Simulation summary

| Crystal | Case | Method | Remark | Result |
|---|---|---|---|---|
| SiH2 on clean C54-TiSi2(001) | 0.64 intact molecules per nm² | optB88-vdW | not checked against measurements; the thin slab distorts; the surface is metastable, as it has a lower form | electronic adsorption energy ΔE_ads, exothermic negative -3.42 eV |
| MoOCl4 adsorbed on silicon (100)-(2×1) terminated with one H per dimer atom | 0.85 intact molecules per nm² | RPBE-D3//r2SCAN+rVV10 | not checked against measurements; partly dissociated, with a bond stretched by over 18%; at best metastable, as a reacted form is lower in r2SCAN+rVV10; a bond of the surface opens | electronic adsorption energy ΔE_ads, exothermic negative -0.74 eV |
| SiH2(NEt2)2 adsorbed on bare MgO(100) | 0.57 intact molecules per nm² | r2SCAN+rVV10 | not checked against measurements | electronic adsorption energy ΔE_ads, exothermic negative -1.89 eV |
| MoCl5/a-SiO2 (4.1 F nm⁻²) | 0.69 intact molecules per nm² | HSE06-D3//r2SCAN+rVV10 | not checked against measurements; one small patch, and a learned potential made the glass; the surface is metastable, as it has a lower form | electronic adsorption energy ΔE_ads, exothermic negative -0.89 eV |
| GaEt3 adsorbed on bare Si0.5Ge0.5(100), with buckled dimers (p(2×2)) | 0.82 intact molecules per nm² | ωB97M-V//r2SCAN+rVV10 | the same calculation in r2SCAN+rVV10 missed its lab check; one random arrangement of the alloy; at best metastable, as a reacted form is lower in r2SCAN+rVV10 | electronic adsorption energy ΔE_ads, exothermic negative -1.22 eV |
| Ta(NMe2)5 adsorbed on bare anatase TiO2(101) | coverage 0.52 per nm², intact | RPBE-D3//r2SCAN+rVV10 | not checked against measurements | electronic adsorption energy ΔE_ads, exothermic negative -1.26 eV |
| aniline adsorbed on amorphous HfO2 with 6.7 OH per nm² | 0.84 intact molecules per nm² | RPBE-D3//r2SCAN+rVV10 | not checked against measurements; one small patch, and a learned potential made the glass | electronic adsorption energy ΔE_ads, exothermic negative -1.23 eV |
| Ta(NMe2)5 adsorbed on bare Ge(100), with buckled dimers (p(2×2)) | 0.78 intact molecules per nm² | ωB97M-V//r2SCAN+rVV10 | the same calculation in r2SCAN+rVV10 missed its lab check; partly dissociated, with a bond stretched by over 18%; at best metastable, as a reacted form is lower in r2SCAN+rVV10 | electronic adsorption energy ΔE_ads, exothermic negative -1.66 eV |
| iPrOH adsorbed on bare α-Al2O3(0001) | 0.73 intact molecules per nm² | r2SCAN+rVV10 in VASP | - | electronic adsorption energy ΔE_ads, exothermic negative -1.87 eV |
| SiH3N(CH3)2 adsorbed on Ni/Si-terminated NiSi(111) | - | r2SCAN+rVV10//rev-vdW-DF2 | the same calculation in rev-vdW-DF2 missed its lab check; some starts fell apart, so it may be short-lived | adsorbate binding energy (negative = attractive) -1.40 eV; formation energy relative to CH4(g), NH3(g), SiH4(g) and H2(g) 0.46 eV |
| Ru(PF3)5 adsorbed on Ru(0001) precovered with 3.8 N per nm² | 1.59 nm² cell | rev-vdW-DF2 | this method missed its lab check on clean surfaces | adsorbate binding energy (negative = attractive) -0.63 eV; ΔΔE_ads vs. clean surface (positive = weaker binding) -0.12 eV |
| TaI4 adsorbate on TaSi2(10-12), Si-terminated | - | r2SCAN+rVV10//rev-vdW-DF2 | the same calculation in rev-vdW-DF2 missed its lab check | adsorbate binding energy (negative = attractive) -3.83 eV; formation energy referenced to solid Ta and gas-phase HI and H2 -6.18 eV |
| Al(dmap)I2 adsorbed on Al/Ni-terminated NiAl(110) | dmap: 1-dimethylamino-2-propoxide | r2SCAN+rVV10//rev-vdW-DF2 | the same calculation in rev-vdW-DF2 missed its lab check; a bond is so stretched that an adsorbate may be little more than its pieces; some starts fell apart, so it may be short-lived | adsorbate binding energy (negative = attractive) -1.97 eV; formation energy (against Al(s), CH4(g), H2O(g), NH3(g), HI(g) and H2(g)) -0.86 eV |
| Si2Cl6 adsorbed on hydroxylated hexagonal La2O3(0001), with 10.0 OH per nm² | coverage 0.83 per nm², intact | ωB97M-V//r2SCAN+rVV10 | not checked against measurements; one of several forms of this termination; the surface is metastable, as it has a lower form; at best metastable, as a reacted form is lower in r2SCAN+rVV10; a bond of the surface opens | electronic adsorption energy ΔE_ads, exothermic negative -2.67 eV |
| H adatom on clean Mo(110) | θ = 0.89 nm⁻² | RPBE | the same calculation in r2SCAN+rVV10 missed its lab check | electronic adsorption energy ΔE_ads, exothermic negative -2.88 eV; adsorption energy E_ads, with ½ E(H2) as the adsorbate reference -0.59 eV |
| HCHO adsorbed on the MeCp-precovered Ir(111) surface (1.9 MeCp/nm²) | A = 1.61 nm² | rev-vdW-DF2 | this method missed its lab check on clean surfaces | adsorbate binding energy (negative = attractive) -0.99 eV |
| atomic Cl adsorbed on Si-terminated tetragonal MoSi2(112) precovered with 12.1 O per nm² | 1.24 nm² cell | r2SCAN+rVV10//rev-vdW-DF2 | the same calculation in rev-vdW-DF2 missed its lab check on clean surfaces; the surface itself rearranges; the layer has a lower arrangement that the search missed; may include a further rebuilding of the surface | adsorbate binding energy (negative = attractive) -3.44 eV; ΔΔE_ads vs. clean surface (positive = weaker binding) 0.43 eV |
| SiCl4 on the pristine SrO-terminated (001) surface of tetragonal SrTiO3 | 0.83 intact molecules per nm² | rev-vdW-DF2//r2SCAN+rVV10 | not checked against measurements; the real surface's reconstruction is left out; a bond of the surface opens | electronic adsorption energy ΔE_ads, exothermic negative -3.06 eV |
| CH2CO adsorbate on CoSi2(111), Si-terminated | - | RPBE//rev-vdW-DF2 | the same calculation in rev-vdW-DF2 missed its lab check | adsorbate binding energy (negative = attractive) -0.92 eV; formation energy E_f with respect to gaseous CH4, H2O and H2 3.03 eV |
| Al/Rh-terminated RhAl(110) with adsorbed CH2NH | - | rev-vdW-DF2 | this method missed its lab check | adsorbate binding energy (negative = attractive) -1.37 eV; formation energy E_f with respect to gaseous CH4, NH3 and H2 1.03 eV |
| MoCl5(ads) on clean W(110) | 0.88 intact molecules per nm² | rev-vdW-DF2 | the same calculation in r2SCAN+rVV10 missed its lab check; at best metastable, as a reacted form is lower in r2SCAN+rVV10 | electronic adsorption energy ΔE_ads, exothermic negative -6.02 eV |
| MoO2I adsorbed on Si-terminated Mo5Si3(110) | - | optB88-vdW//rev-vdW-DF2 | the same calculation in rev-vdW-DF2 missed its lab check | adsorbate binding energy (negative = attractive) -4.45 eV; reaction energy to form it from solid molybdenum and gaseous HI, H2O and H2 -3.01 eV |
| AlH2(iPr-amd) adsorbed on Cu(111) | iPr-amd: N,N'-diisopropylacetamidinate | r2SCAN+rVV10//rev-vdW-DF2 | the same calculation in rev-vdW-DF2 missed its lab check; some starts fell apart, so it may be short-lived | adsorbate binding energy (negative = attractive) -2.28 eV; reaction energy to form it from solid aluminum and gaseous CH4, NH3 and H2 4.90 eV |
| HF adsorbed on fluorinated bixbyite Y2O3(111), with 9.3 F per nm² | coverage 0.52 per nm², intact | r2SCAN+rVV10 | not checked against measurements; one of several forms of this termination; at best metastable, as a reacted form is lower in r2SCAN+rVV10 | electronic adsorption energy ΔE_ads, exothermic negative -0.89 eV |
| AlMe2Cl adsorbed on 4H-SiC(000-1), with one H on each top C atom | 1.02 intact molecules per nm² | RPBE-D3//r2SCAN+rVV10 | not checked against measurements; counts from the monomer, though the vapour can be largely dimers | electronic adsorption energy ΔE_ads, exothermic negative -0.51 eV |
| NH adsorbed on TiN(111), with a full layer of NH in the places of the next N | 1.08 intact molecules per nm² | r2SCAN+rVV10 | not checked against measurements; an idealized termination; a bond of the surface opens | electronic adsorption energy ΔE_ads, exothermic negative -2.83 eV |
| In(acac)3 adsorbed on bare β-Ga2O3(010) | 0.49 intact molecules per nm² | rev-vdW-DF2//r2SCAN+rVV10 | not checked against measurements; partly dissociated, with a bond stretched by over 18%; the surface is metastable, as it has a lower form | electronic adsorption energy ΔE_ads, exothermic negative -4.64 eV |
| hexafluorobutadiene adsorbed on β-Si3N4(0001) with 6.0 F and 6.0 NH per nm² | 0.67 intact molecules per nm² | rev-vdW-DF2//r2SCAN+rVV10 | not checked against measurements | electronic adsorption energy ΔE_ads, exothermic negative -0.38 eV |
| Cu(hfac)2 adsorbed on Al-terminated θ-CuAl2(001) precovered with 21.9 Cu per nm² | 1.83 nm² cell, hfac: hexafluoroacetylacetonate | RPBE//rev-vdW-DF2 | the same calculation in rev-vdW-DF2 missed its lab check on clean surfaces; the surface itself rearranges; the layer rearranges into a lower form than its reference; it may split as it lands; the layer is metastable | adsorbate binding energy (negative = attractive) -0.73 eV; ΔΔE_ads vs. clean surface (positive = weaker binding) 2.55 eV |
| CoCp(CO)2 adsorbed on AlN(0001), with NH2 on three in four of the top Al atoms and NH3 on the rest | 1.00 intact molecules per nm² | ωB97M-V//r2SCAN+rVV10 | not checked against measurements; the slab has an unscreened polarization field | electronic adsorption energy ΔE_ads, exothermic negative -0.63 eV |
| W(NtBu)2(NMe2)2 adsorbed on bare bixbyite In2O3(111) | coverage 0.56 per nm², intact | ωB97M-V//r2SCAN+rVV10 | not checked against measurements | electronic adsorption energy ΔE_ads, exothermic negative -2.87 eV |
| Al(C2H5)2(EtCp) adsorbed on Al-terminated RuAl(100) | - | rev-vdW-DF2 | this method missed its lab check | adsorbate binding energy (negative = attractive) -1.78 eV; formation energy referenced to solid Al and gas-phase CH4 and H2 7.95 eV |